Simulation summary

Pt$_5$Zn$_4$Zr(110) surface [P4/mmm, no. 123], 8.2 Å thin film | r2SCAN+SOC | DOS near E$_F$ (about ±0.2 eV): 0.429 states/eV per atom
As$_3$AuLa$_2$Rh$_4$ [P$\bar{4}$m2, no. 115], neutral rhodium interstitial, 30-atom host supercell | HISS (remark: doubtful: the average over energy may be far from the value at the Fermi level itself, and can even change the other way) | DOS near E$_F$ (about ±0.4 eV): 0.335 states/eV per atom
Ge$_2$Sr(11$\bar{2}$0) surface [R$\bar{3}$m, no. 166], 6.2 Å thin film | PBEsol+D3(BJ) | work function: 2.90 eV
Rb2KOCl [Cmcm], neutral Rb vacancy, 30-atom cell, from the pure elements | r²SCAN | ΔE$_f$: 2.14 eV
NiAs-type CoSb(11$\bar{2}$0) surface [P6$_3$/mmc, no. 194], 3.8 Å thin film | r2SCAN+rVV10 | work function: 4.68 eV
CoGe$_2$Ni$_5$ [Pbam, no. 55] | LDA | DOS near E$_F$ (about ±0.4 eV): 0.965 states/eV per atom | spin polarization near the Fermi level: -18.03 % | maximum site-projected spin moment: 0.429 μB
AuMn$_2$N(11$\bar{2}$0) surface [R$\bar{3}$m, no. 166], 4.3 Å thin film | r²SCAN | theoretical E$_g$: 0.00 eV
HfPtSe$_6$Sn, antimony on the tin site in a sheet, 1 out of 4 | r²SCAN | theoretical maximum bandgap in the neighbourhood of the Fermi energy: 0.482 eV | theoretical energy gap between occupied and unoccupied states: 0.105 eV
TaNb8 [I4/mmm], neutral N interstitial, 27-atom cell, Ta-rich | mBEEF (remark: doubtful: it includes the strain energy of another functional's geometry) | ΔE$_f$: -2.68 eV
Bi$_2$CSc$_4$ [I4/mmm, no. 139] | PBEsol (remark: doubtful: it relaxed to a cell whose proportions differ from the given one's by over 8%) | average volume per atom: 21.2 Å³/atom
BFe$_2$ [I4/mcm, no. 140], nickel on the iron site, 1 out of 16 | HSE06 (remark: doubtful) | substitution energy E$_{sub}$: 0.17 eV
B$_4$Co$_4$TaY [P4/mmm, no. 123], neutral boron vacancy (4-fold site), 40-atom host supercell | mBEEF | DOS near E$_F$ (about ±0.4 eV): 0.525 states/eV per atom
In$_5$NP$_4$(11$\bar{2}$0) surface [R3m, no. 160], 6.1 Å thin film | r2SCAN+D3(BJ)-ATM | ionisation energy: 5.25 eV
CN$_4$Nb$_2$Zr$_3$ [Cm, no. 8], titanium on the niobium site (next to 3 C and 3 N), 1 out of 6 | r2SCAN+SOC | substitution energy E$_{sub}$: -1.04 eV
Ni$_3$Pt$_2$Y [P6/mmm, no. 191], neutral yttrium-on-platinum antisite defect, 36-atom cell, chemical potentials of the pure elements | PBEsol | ΔE$_f$: 0.71 eV
N$_4$NbTa$_2$V [P$\bar{6}$m2, no. 187], manganese on the vanadium site, 1 out of 4 | PET-OMat-S (machine-learned potential) | substitution energy E$_{sub}$: 2.07 eV
AgCd$_2$Ce [Fm$\bar{3}$m, no. 225] | PBEsol+SOC | maximum site-projected spin moment: 0.597 μB | highest atom-resolved orbital moment m$_L$ in absolute value: 0.687 μB
Cd$_5$SSe$_2$Te$_2$(010) surface [Cm, no. 8], 8.8 Å thin film | r²SCAN | E$_{vac}$ − E$_{CBM}$: 4.00 eV
BeCdSe$_2$(110) surface [I$\bar{4}$2d, no. 122], 6.0 Å thin film | HSEsol | theoretical smallest direct gap: 3.130 eV
Lu$_2$SnTe [I$\bar{4}$2d, no. 122] | HSE06 | crystallographic density D$_x$: 6.159 g/cc | average nearest-neighbor distance: 2.940 Å | unit cell dimension a: 6.725 Å | c-axis lattice parameter: 14.22 Å | mean nearest-neighbour (NN) distance of tin for a coordination number of 4: 2.910 Å
RhS$_3$Sb, nickel on the rhodium site in a sheet, 1 out of 8 | HISS (remark: doubtful) | total spin moment per cell: 3 μB
wolframite-type MgMoO4 [P2/c], Sn substituting for Mg, 1 in 4 | PET-OMAD-S+D3(BJ) (machine-learned potential) | substitution energy E$_{sub}$: 3.90 eV
AlC$_3$Y$_3$ [Pmma, no. 51], cadmium on the aluminum site, 1 out of 4 | HSE06 | substitution energy E$_{sub}$: 0.71 eV
BrHORb$_2$(010) surface [P2$_1$/m, no. 11], 4.4 Å thin film | HSE06 | theoretical smallest direct gap: 4.503 eV